DFT results

The reaction Mo(CO)6 → Mo(CO)5* + CO* at a full inhibitor layer of iodoethane (bound by EtI → C2H5* + I*; 1.7 per nm²), less one molecule per cell, on bare TiN(100) slab (1.78 nm² periodic slab model) was studied in rev-vdW-DF2//r2SCAN+rVV10 (remark: not checked against measurements; its electronic state is in doubt), where its adsorbed-product state energy with respect to the isolated reactants equals -0.79 eV.
Within transition-state theory on optB88-vdW//r2SCAN+rVV10, bis(ethylcyclopentadienyl)ruthenium adsorbed on a full inhibitor layer of 1,2-ethanedithiol (bound by ethanedithiol → C2H5S2* + ½ H2; 6.1 per nm²), less one molecule per cell, on bare (111) face of copper (1.48 nm² periodic slab model) (remark: not checked against measurements; the reference layer relaxed to a lower form; with estimated vibrations) is found to have an Arrhenius parameter Ea of molecular desorption at 250 °C of 0.94 eV, a log10 of the molecular desorption rate constant in s⁻¹ at 150 °C of 7.1, a log10 of the molecular desorption rate constant in s⁻¹ at 250 °C of 9.2 and a log10 of the molecular desorption rate constant in s⁻¹ at 350 °C of 10.7.
Within r2SCAN+rVV10, the reaction O-H* + SiCl4 → O-SiCl3* + HCl on amorphous HfO₂ surface bearing 6.7 OH groups per nm² (1.19 nm² periodic slab model) (remark: this method missed its lab check on barriers; a lower path may exist; an adduct forms first, over the path's highest saddle; one patch of a glass that a learned potential made; the saddle may be that of another motion) is found to have an activation energy from the adsorbed state of 0.79 eV, a transition-state energy (relative to the separated reactants, after an earlier step) of -0.69 eV and a transition-state energy of an earlier step on adsorption (relative to the separated reactants) of -0.13 eV.
Methoxo(methyl)bis(methylcyclopentadienyl)hafnium adsorbed on a full inhibitor layer of aniline (bound by aniline → C6H6N* + ½ H2; 2.7 per nm²) on bare (110) face of tungsten (1.48 nm² periodic slab model) was studied in r2SCAN+rVV10, where its minimum molecule–inhibitor H–H distance equals 2.06 Å, its elevation of the precursor's Hf above the highest non-hydrogen atom of the undisturbed layer equals 1.4 Å and its net Bader charge of the adsorbed molecule equals -0.01 e.
The reaction [C8H18O3P]* + Mo(CO)6 → [C8H18O3P]Mo(CO)5* + CO at a full inhibitor layer of octylphosphonic acid (bound by OctPO3H2 + OH* → PC8H18O3* + H2O; 4.1 per nm²) on amorphous SiO2 with 4.1 OH per nm² (1.45 nm² cell) was studied in r2SCAN+rVV10 (remark: one patch of a glass that a learned potential made; the slab has a lower form), where its Bader atomic charge of the O atom taking part in the reaction, at the transition state equals -1.53 e, its Bader atomic charge of the Mo atom taking part in the reaction, at the transition state equals 1.47 e and its Bader atomic charge of the C atom taking part in the reaction, at the transition state equals 1.20 e.
Within transition-state theory on r2SCAN+rVV10, the reaction Ru(tmm)(CO)3 → Ru(tmm)(CO)3* (between the inhibitors; Ru(tmm)(CO)3 = tricarbonyl(trimethylenemethane)ruthenium) at a full inhibitor layer of butyl(dimethylamino)dimethylsilane (bound by SiMe2(nBu)(NMe2) → SiC8H20N* + ½ H2; 1.9 per nm²) on bare (0001) face of ruthenium (surface cell area 1.57 nm², p = 10 Pa) (remark: not checked against measurements; from a constrained structure, not a true saddle; the inhibitors move aside, over an unknown barrier; the top may be a constrained point on the way into the layer; with estimated vibrations) is found to have a lg(r_net / s⁻¹) per site, competing pathways excluded, T = 150 °C of -2.2, a lg(r_net / s⁻¹) per site, competing pathways excluded, T = 250 °C of -2.1 and a lg(r_net / s⁻¹) per site, competing pathways excluded, T = 350 °C of -2.0.
Within rev-vdW-DF2//r2SCAN+rVV10, the reaction Ru(EtCp)2 → C14H17Ru* + H* (by C-H scission, on the surface's metal atoms; Ru(EtCp)2 = bis(ethylcyclopentadienyl)ruthenium) at a full inhibitor layer of (dimethylamino)trimethylsilane (bound by SiMe3(NMe2) + H* → SiC3H9* + C2H7N; 2.5 per nm²), less one molecule per cell, on Ru(0001) surface covered by disordered RuO₂ with 3.8 OH/nm² (Ru native-oxide model) (1.57 nm² periodic slab model) (remark: not checked against measurements; from a constrained structure, not a true saddle; its electronic state is in doubt; one patch of a glass that a learned potential made) is found to have an inhibitor-induced shift in transition-state energy (inhibited minus uninhibited surface, each at its best site) of 0.37 eV.